Computed values

Ga4CdP4S (R3m) (wavelength: 589) was studied in HSE06 with independent particles, where its HSE06 absorption coefficient at 589 nm equals 0 per μm and its ε∞ (HSE06-IPA) equals 7.65.